According to r²SCAN, neutral interstitial P in InAl3PAs3 (No. 6) (32-atom supercell) has a calculated largest spacing between adjacent energy levels near the Fermi level of 0.730 eV and a calculated occupied-unoccupied gap of 0.146 eV.
At the GGA-PBEsol level, GeC3 (P-4m2) (remark: doubtful: the cell and its end members may not have kept one structure) shows a mixing energy relative to C and Ge in the Fd-3m structure of 860.6 meV atom⁻¹.
At the GGA-PBE level, the (010) surface of SrZn2Si2 (Imm2) (4.4 Å film) shows a surface energy of 0.69 J m-2.
Experiment gives bulk CuSe2 (phase not stated) a band gap of 0 eV (a metal, no gap). According to r²SCAN, the (100) surface of CuSe2 (Pnnm) (10.1 Å film) has a calculated band gap of 0.00 eV.
At the r²SCAN level, Ga on the Sn site in SnSiO4 (No. 65) (substituted fraction x = 1/4) shows a substitutional energy of 0.76 eV.
At the revPBE+D3(BJ) level, As on the S site in CdHgSTe (No. 115) (substituted fraction x = 1/8) (remark: doubtful: it includes the strain energy of another functional's geometry) shows a substitutional energy of 1.65 eV.
At the PBE0@PBE level, a (0001)-oriented yttrium sesquioxide surface (No. 167) (slab thickness = 10.0 Å) shows an ionization potential (IP) of 5.20 eV.
At the WC level, CuCoGe2 (No. 31) shows an electronic density of states near the Fermi level (within about 0.2 eV) of 0.396 states/eV per atom.